Computed values

SOGGA gives Cd3 S3 Se2 Zn2 in R3m a m_h* (harmonic average over directions) of 0.248 m0.
DFT (PBEsol) gives C2 Cr1 N2 V3 in P-6m2 a calculated bandgap of 0.00 eV.